DFT results

| Compound | Space group | System | Method | Remark | Result |
|---|---|---|---|---|---|
| cubic ZnO | F-43m, no. 216 | zinc-site gold, on 1 of 16 sublattice sites | LDA | doubtful: the moment doesn't fit the electron count, so bands are partly filled on this k-mesh | total magnetic moment per cell 0.790 Bohr magnetons; maximum atom-resolved spin moment 0.254 Bohr magnetons |
| monoclinic Ni3Sn3Bi | Cm, no. 8 | - | PBEsol | - | lowest Γ-point phonon frequency excluding acoustic modes (imaginary reported as negative) 84.60 cm⁻¹ |
| monoclinic Y2ScIn3AlGaN8 | Cm, no. 8 | - | LDA | doubtful: the cell and its end members may not have kept one structure | E_mix (ref. Y3In3AlGaN8 and Sc3In3AlGaN8, both Cm) 21.92 meV atom⁻¹ |
| hexagonal ThIrCd | P-62m, no. 189 | - | PBEsol | - | electronic DOS in a window of about ±0.4 eV centered on the Fermi energy 0.705 states/eV per atom |
| trigonal GaAlNAs | P3m1, no. 156 | (11-20) face, 3.5 Å thin film | MACE-MPA-0 (machine-learned potential) | - | surface energy γ 0.36 J m⁻² |
| 2H-CuInO2 | P63/mmc, no. 194 | neutral vacancy on the oxygen sublattice, 32-atom supercell, elemental reference states | MACE-MPA-0+D3(BJ) (machine-learned potential) | - | formation energy E_f 4.38 eV |
| monoclinic WMoS2Te2 | Cm, no. 8 | two-dimensional (2D) nanosheet, 1L nanosheet | rVV10 | - | formation energy -0.40 eV per atom |
| rhombohedral HfZrCN | R3m, no. 160 | hafnium-site lead, on 1 of 7 sublattice sites | PBEsol | - | energy of substitution 7.55 eV |
| trigonal TlAlPAs | P3m1, no. 156 | arsenic-site tin (next to 1 Al and 3 Tl), with 12.5% tin | PBE | doubtful: the moment doesn't fit the electron count, so bands are partly filled on this k-mesh | total magnetic moment per cell 0.666 Bohr magnetons; maximum atom-resolved spin moment 0.074 Bohr magnetons |
| beta-Y2Si2O7 | - | - | LDA | - | calculated energy gap 4.73 eV |
| cuprite (Cu2O) | - | oxygen-site hydrogen, on 1 of 8 sublattice sites | PBE+D4 | doubtful | energy of substitution 2.81 eV |
| tetragonal Mg3ZnO4 | P4/mmm, no. 123 | (110) face, 10.7 Å thin film | PBE+D3(BJ) | - | calculated minimum vertical band gap 2.960 eV |
| triclinic TeSe2 | P1, no. 1 | - | PW91 | doubtful: it includes the strain energy of another functional's geometry | enthalpy of mixing ΔH_mix with respect to pure P3121 tellurium and P3121 selenium -11.75 meV atom⁻¹ |
| orthorhombic HfSnGe2O8 | Cmm2, no. 35 | neutral vacancy on the oxygen sublattice (site 4 of 4), 24-atom supercell, elemental reference states | r²SCAN | - | formation energy E_f 4.59 eV |
| rhombohedral In2Al2As3Sb | R3m, no. 160 | antimony-site silicon, on 1 of 4 sublattice sites | PBEsol | - | energy of substitution 0.39 eV |
| rhombohedral BiSbBr6 | R3, no. 146 | - | PBE+D3(BJ) | - | hole eff. mass (directional harmonic avg.) 6.088 m_e; GH 5.81 GPa; Young's modulus (Voigt–Reuss–Hill average) 14.86 GPa; elastic tensor component C11 23.54 GPa; elastic tensor component C12 9.79 GPa |
| 1T-HfS2 | P-3m1, no. 164 | two-dimensional (2D) nanosheet, N = 2 layers | GLLB-SC | doubtful: the result may have an error that comes from the set-up or the analysis | electron effective mass 0.44 m_e |
| IrSbS | Pmn21 | (110) surface, 12.1 Å film | LAK | doubtful: it includes the strain energy of another functional's geometry | surface energy γ 0.90 J m⁻² |
| orthorhombic Sn2SiGeO8 | Immm, no. 71 | - | PBE | - | calculated largest energy gap near the Fermi level 1.529 eV; calculated gap between the highest occupied and lowest unoccupied levels 1.529 eV |
| rhombohedral GaInAsSb | R3m, no. 160 | neutral gallium interstitial, 28-atom supercell, elemental reference states | MACE-MPA-0 (machine-learned potential) | - | formation energy E_f 1.33 eV |
| LiAlO2 | P41212 | (001) surface, 6.3 Å film | HSE06@PBE | - | IP 7.67 eV |
| SnGeSeTe | R3m | (11-20) surface, 6.4 Å film | MACE-MPA-0 (machine-learned potential) | - | surface energy γ 0.34 J m⁻² |
| rock-salt CaSe | - | calcium-site bismuth, on 1 of 16 sublattice sites | r²SCAN | - | energy of substitution 5.73 eV |
| orthorhombic Zn5S3SeTe | Imm2, no. 44 | - | HSE06 | - | calculated energy gap 2.18 eV |